According to r²SCAN, Li₅GeP₃ [P2₁/c, #14] has a field gradient Vzz (Ge) of 3.55 ×10²¹ V/m², a field gradient's asymmetry (Ge) of 1, a quadrupole coupling size (Ge) of 16.8 MHz and a highest NQR line (Ge) of 2.56 MHz. According to r²SCAN, Cu₂CdGeTe₂S₂ [Fmm2, #42] has a field gradient Vzz (Cu) of 1.85 ×10²¹ V/m², a field gradient's asymmetry (Cu) of 0.42, a quadrupole coupling size (Cu) of 9.84 MHz, a highest NQR line (Cu) of 5.06 MHz, a field gradient Vzz (Cd) of 4.18 ×10²¹ V/m² and a field gradient's asymmetry (Cd) of 0.22. According to r2SCAN+rVV10, SnGeSb₂ [R-3m, #166] has a field gradient Vzz (Sb) of 0.47 ×10²¹ V/m², a field gradient's asymmetry (Sb) of 0.00, a quadrupole coupling size (Sb) of 6.15 MHz and a highest NQR line (Sb) of 1.85 MHz. According to r2SCAN+U, SrCoF₆ [C2/m, #12] has a field gradient Vzz (Sr) of -0.92 ×10²¹ V/m², a field gradient's asymmetry (Sr) of 0.93, a quadrupole coupling size (Sr) of 6.76 MHz, a highest NQR line (Sr) of 1.04 MHz, a field gradient Vzz (Co) of 13.2 ×10²¹ V/m² and a field gradient's asymmetry (Co) of 0.70.